Formula; Space group; Case; Theory; Remark; IP [eV]; experimental value
CdHg₂Te₃; No. 44; (010) slab, 20.8-Å-thick slab; DFT-r2SCAN; -; 5.21; -
Sb2AsClBr2; Pmn21; sheet, 2 layers; PBEsol+D3(BJ); doubtful: the cells may differ in a second way, such as a distortion that only some of them made, so their differences needn't come from the stated change; 5.44; -
NaNO₂; No. 44; (100) slab, 8.9-Å-thick slab; DFT-PBE; -; 5.41; -
SrSbSe₃; -; isolated sheet; DFT-PBEsol; -; 5.96; -
BAs; P-6m2; sheet, 2 layers; rev-vdW-DF2; doubtful; 5.19; -
W2Te3S; Cm; sheet, 1 layer; HSE06@PBE; -; 4.84; -
Bi₃SbTe₆; No. 6; isolated sheet, layer count 2; HSE06@PBE; -; 5.02; -
Si₃H; -; isolated sheet; DFT-PBEsol; -; 4.79; -
CdHgTe2; P3m1; (11-20) surface, 11.7 Å film; DFT-HSE06; -; 5.65; -
WMoO₆; No. 6; isolated sheet, layer number N = 1; vdW-DF; doubtful; 8.14; -
Y2ScInN4; I-4m2; (100) surface, 4.8 Å film; DFT-r2SCAN; -; 3.50; -
wurtzite AlAs; P63mc; (10-10) surface, 7.0 Å film; DFT-PBE; -; 5.39; AlAs (F-43m): ionisation energy 6 eV
NaLiAl₂Se₄; No. 20; (110) slab, 13.2-Å-thick slab; PBEsol+D3; -; 5.30; -
BiSb; No. 10; (001) slab, 6.4-Å-thick slab; PBE+D3(BJ); doubtful: the k-points may have missed a band edge, or a crossing of bands; 3.67; -
NaMgAs; No. 129; (001) slab, 7.2-Å-thick slab; HSE03; -; 3.24; -
InAlB₂Sb₄; No. 8; (010) slab, 8.1-Å-thick slab; DFT-PBEsol; -; 4.69; -
Hf₂TiS₃Se₃; No. 8; isolated sheet, layer number N = 1; rev-vdW-DF2; -; 5.75; -
BiInSe₃; No. 160; isolated sheet, layer count 3; HSE06@PBE; doubtful; 6.12; -
LiF; -; (001) slab, 10.0-Å-thick slab; rSCAN; -; 8.18; LiF (Fm-3m): ionisation energy 12 eV (photoemission threshold, Eg + Ea)
Mg₃SSe₂; No. 156; (112̄0) slab, 4.1-Å-thick slab; DFT-PBEsol; -; 6.13; -
GaAlNP; No. 156; (112̄0) slab, 5.3-Å-thick slab; DFT-HSE06; -; 5.93; -
PbBrI; R3m; sheet, 2 layers; HSE06@PBE; doubtful; 6.89; -
LuNbO₄; No. 13; (001) slab, 10.5-Å-thick slab; DFT-PBE; -; 7.34; -
In₃Ga₅Se₈; No. 8; isolated sheet, layer number N = 1; PBE0@PBE; -; 6.62; -
HfSn₃S₆Se₂; -; isolated sheet; DFT-HSE06; -; 6.85; -
YSc₂AlN₄; No. 12; (010) slab, 4.8-Å-thick slab; DFT-PBEsol; -; 3.18; -
YScInN₃; No. 44; (010) slab, 9.5-Å-thick slab; DFT-HSE06; -; 4.41; -
MoWS4; C2/m; sheet, 2 layers; DFT-PBE; -; 5.36; -
SnGe; No. 51; (001) slab, 6.3 Å layer with hydrogen surface passivation; DFT-PBE; -; 4.97; -
Ge₂Sb₂Te₅; No. 8; (010) slab, 12.2-Å-thick slab; DFT-PBE; -; 4.58; -
chalcopyrite CuGaSe₂; -; (110) slab, 8.0-Å-thick slab; r2SCAN+D3(BJ); -; 5.32; -
Sb2STe2; R3m; sheet, 2 layers; r2SCAN+D3(BJ); doubtful; 4.28; -